Computed values

Compound  Symmetry  Functional  Result
monoclinic SbS2  C2/m  AMSET without the carriers' screening of phonons (r²SCAN's bands fitted to HSE06's, with spin-orbit coupling)  electron mobility at 900 K (AMSET) 7 cm²/Vs; (S²σ)_max (n-type, T = 900 K, AMSET) 6.5 μW/(cm K²); Seebeck coefficient calculated with AMSET at 900 K and an electron concentration of 10¹⁹ cm⁻³ -435 μV/K; maximum figure of merit zT under electron doping at 900 K using an assumed lattice thermal conductivity 0.48; AMSET electron mobility along the second-best axis at 900 K 5 cm²/Vs; Fröhlich scattering rate for electrons in the pristine material at 900 K 383.2 per ps
tetragonal MgSnP2  P-4m2  DD-RSH-CAM with spin-orbit coupling  calculated difference between the lowest direct and fundamental band gaps (E_dir − E_g) in DD-RSH-CAM 0.00 eV